AgMg2GaSe4 [I-42m] | DD-r²SCANH with spin-orbit coupling | computed VBM–CBM gap: 3.05 eV
aluminum metaborate [C2/m] | r²SCAN+rVV10 | volume: 10.8 A^3/atom
W11TeO36 [P4mm] | HSE06 | net spin moment: 0.00 μB per atom
CaLiSb [F-43m] | r²SCAN+rVV10 | shear modulus: 29 GPa | E: 69 GPa